Simulation summary

NiGa2O4 (Imma); r²SCAN+U; shear modulus: 93.7 GPa; Young's modulus: 245 GPa; Poisson ratio: 0.31; density: 6.16 g/cm³; hydrostatic bulk modulus: 212 GPa; universal anisotropy index: 0.37
Mg$_{5}$Pt$_{6}$Sn (Cmmm), Sn-119 Moessbauer spectrometry; r2SCAN meta-GGA; isomer shift against CaSnO3 or SnO2 (Sn): 1.34 mm/s; quadrupole splitting (Sn): -0.06 mm/s
Li$_{2}$Al$_{2}$Te$_{3}$Se (C2); r2SCAN meta-GGA; r2SCAN gap without the coupling: 2.78 eV
Pd$_{6}$Ag$_{2}$BAs (R$\bar{3}$); r2SCAN meta-GGA; resistivity times mean free path along worst axis: 25.8 ×10⁻¹⁶ Ω m²
AgZnCoF6 (Cc); r²SCAN+U; net moment: 0.00 μB/atom
TaVB4 (Immm); r2SCAN meta-GGA; calculated band gap: 0.00 eV
BiNiO$_{4}$ (I4$_{1}$md); r²SCAN+U; sizes of spin moments (with spin-orbit coupling, Ni): 1.17 μB; net spin moment (with spin-orbit coupling): 1.00 μB per formula unit
La$_{2}$Cu$_{3}$ (Cmcm); r2SCAN meta-GGA; elastic constant (C44): 11.8 GPa; elastic constant (C55): 16.2 GPa; elastic constant (C66): 14.2 GPa
KScGe$_{2}$O$_{6}$ (C2/c); r2SCAN meta-GGA; quadrupole coupling size (Sc): 9.91 MHz; highest NQR line (Sc): 2.03 MHz; field gradient Vzz (Ge): -8.25 ×10²¹ V/m²; field gradient's asymmetry (Ge): 0.28; quadrupole coupling size (Ge): 39.1 MHz; highest NQR line (Ge): 6.48 MHz
Cs$_{2}$BaPu$_{3}$O$_{12}$ (P$\bar{1}$); r²SCAN+U; electrons per atom (filled shells, Pu 5f): 4.8; band centre from the valence band top (filled shells, Pu 5f): -2.01 eV; electrons per atom (filled shells, O 2p): 4.5; band centre from the valence band top (filled shells, O 2p): -2.40 eV
Au$_{3}$InSb$_{2}$ (I4/mmm); r2SCAN meta-GGA; quadrupole coupling size (Sb): 136 MHz; highest NQR line (Sb): 40.7 MHz
Ca$_{2}$SnBi$_{6}$ (C2/m); r²SCAN+rVV10; elastic constant (C46): -4.4 GPa
BaPd3Al2 (P6/mmm); r2SCAN meta-GGA; shear modulus: 42.1 GPa; Young's modulus: 111 GPa; Poisson ratio: 0.31; density: 7.32 g/cm³; hydrostatic bulk modulus: 96.7 GPa; universal anisotropy index: 0.06
Y2Ir3CuAl4 (P-4m2); r2SCAN meta-GGA; plasma frequency: 4.40 eV; rms Fermi velocity: 4.76 ×10⁵ m/s; resistivity times mean free path: 12.7 ×10⁻¹⁶ Ω m²; lowest plasma frequency: 3.15 eV; highest plasma frequency: 4.91 eV; resistivity times mean free path along best axis: 10.3 ×10⁻¹⁶ Ω m²
strontium titanate (P2$_{1}$/m); r2SCAN meta-GGA; hole mass (at 12° from the normal to the ab plane): 1.8 m_e; hole mass (along b): 1.9 m_e; hole mass (at 12° from a): 14 m_e
Pb$_{2}$Cu(BO$_{3}$)$_{2}$ (P2$_{1}$/c); HSE06 hybrid DFT; calculated band gap: 3.57 eV
Ti5TaO12 (C2/m); r²SCAN+U; energy above hull: 10 meV/atom; density: 5.26 g/cm³; formation energy with spin-orbit coupling: -3.270 eV/atom
RbUBS$_{4}$ (P2$_{1}$/m); r2SCAN meta-GGA; magnetisation: 0.14 T
KCuHfF$_{7}$ (Cmcm); r2SCAN meta-GGA; gap slope with pressure: -35.2 meV/GPa; calculated gap slope with log volume: 2.01 eV; calculated least direct gap slope with log volume: 2.00 eV; log moment slope with log volume: 0.18; hydrostatic bulk modulus: 57.0 GPa
AgCuPO$_{4}$ (I$\bar{4}$); r2SCAN meta-GGA; bulk modulus: 74 GPa
ThRhH$_{6}$ (R$\bar{3}$m); r2SCAN meta-GGA; reflectance (450 nm): 16 %; reflectance (550 nm): 18 %; reflectance (633 nm): 17 %; reflectance (650 nm): 17 %
Y$_{2}$Rh$_{5}$AgB$_{2}$ (P4/mbm); r2SCAN meta-GGA; electrons per atom (filled shells, B 2p): 2.4; band centre from the Fermi level (filled shells, B 2p): -4.08 eV
Co5Ga (C2/m); r2SCAN meta-GGA; field gradient Vzz (Ga): -0.17 ×10²¹ V/m²; field gradient's asymmetry (Ga): 0.77; quadrupole coupling size (Ga): 0.717 MHz; highest NQR line (Ga): 0.393 MHz
ScNiCu (Cmcm); r2SCAN meta-GGA; shear modulus: 44.9 GPa; Young's modulus: 120 GPa; Poisson ratio: 0.34; density: 6.38 g/cm³; hydrostatic bulk modulus: 125 GPa; universal anisotropy index: 0.40
Na$_{2}$CrSbTe$_{4}$ (P2/m); r²SCAN+rVV10; nearest neighbours (Cr–Te): 2.81 Å; nearest neighbours (Sb–Te): 3.02 Å; nearest neighbours (Na–Te): 3.12 Å
Ba$_{2}$S (P4$_{2}$/mnm); r²SCAN+rVV10; nearest neighbours (Ba–S): 3.13 Å
La4BiSe3 (Pmmm); r²SCAN+rVV10; colour CIELAB (L*): 55; colour CIELAB (a*): -4; colour CIELAB (b*): -2; colour CIELAB (C*): 4
La$_{2}$Co$_{2}$GaC (Immm); r2SCAN meta-GGA; elastic constant (C44): 9.5 GPa; elastic constant (C55): 23.1 GPa; elastic constant (C66): 41.6 GPa
Sr$_{2}$ZnGeN (P2$_{1}$/m); r2SCAN meta-GGA; electrons per atom (filled shells, Zn 3d): 9.9; band centre from the Fermi level (filled shells, Zn 3d): -6.84 eV; electrons per atom (filled shells, Ge 4s): 1.7; band centre from the Fermi level (filled shells, Ge 4s): -7.67 eV; electrons per atom (filled shells, Ge 4p): 3.9; band centre from the Fermi level (filled shells, Ge 4p): -1.19 eV
Mg$_{2}$PtZn (Cmcm); r2SCAN meta-GGA; electrons per atom (filled shells, Pt 5d): 9.4; band centre from the Fermi level (filled shells, Pt 5d): -3.50 eV; electrons per atom (filled shells, Zn 3d): 10; band centre from the Fermi level (filled shells, Zn 3d): -7.65 eV
rubidium niobate (P$\bar{1}$); r²SCAN shifted to the HSE06 gap; onset of direct absorption at 1 per μm: 5.11 eV; calculated onset above band gap: 0.04 eV; onset of direct absorption at 10 per μm: 5.47 eV; direct absorption at 589 nm: 0.00 per μm; efficiency of an ideal solar cell 0.5 μm thick by direct absorption: 0.0 %
Mg$_{4}$RhGe (C2/c); r2SCAN meta-GGA; permittivity at 633 nm (ε1): -4.0; permittivity at 633 nm (ε2): 23